DFT results

Task: estimate the r²SCAN result for tetragonal B4 Ca2 Co1 Ru3 [P-4m2, tetragonal].
Answer: average atomic basin volume of calcium from Bader analysis 13.9 Å3, average atomic basin volume of cobalt from Bader analysis 14.1 Å3, average atomic basin volume of ruthenium from Bader analysis 19.0 Å3 and average atomic basin volume of boron from Bader analysis 12.3 Å3

Task: estimate the r²SCAN result for hexagonal Nb4 S8 Sc1 [P63/mmc, hexagonal].
Answer: calculated bandgap 0.0 eV

Q: What does r²SCAN give for monoclinic Ag2 Al3 Sr2 [C2/m, monoclinic]?
A: The interband imaginary permittivity ε″ at 0.5 eV is 51, the interband imaginary permittivity ε″ at 0.75 eV is 33, the interband imaginary permittivity ε″ at 1 eV is 24, the interband imaginary permittivity ε″ at 1.25 eV is 22, the interband imaginary permittivity ε″ at 1.5 eV is 21 and the interband imaginary permittivity ε″ at 2 eV is 17.

Q: What does r²SCAN give for tetragonal Nb2 Rh1 Si2 [P4/mbm, tetragonal]?
A: The PDOS(EF) of niobium 4d orbitals per eV per atom of Nb is 1.08, the PDOS(EF) of rhodium 4d orbitals per eV per atom of Rh is 0.64 and the PDOS(EF) of silicon 3p orbitals per eV per atom of Si is 0.046.